Simulation summary

optB86b-vdW gives a parallel bilayer of GaSe-type InS on SnSe2 midway between AbC AbbA and AbC BccB stacking (sites lettered from the bottom, anions in capitals, strained to a common lattice) (remark: not checked against measurements; sensitive to the choice of valence shells) an energy relative to AbC AbbA stacking of 21.66 meV per unit cell and an interlayer gap Δz between the interfacial atomic planes of 3.115 Å.
HSE06-D3(BJ) on r2SCAN+rVV10 geometries predicts that a bilayer of GaSe-type Ga2SeTe (Te-Ga-Ga-Se from the bottom) on SnSe2 in AbC BccB stacking (sites lettered from the bottom, anions in capitals, strained to a common lattice) (remark: not checked against measurements; sensitive to the layer spacing, which this method didn't relax) has an energy relative to AbC AbbA stacking of 8.17 meV per unit cell.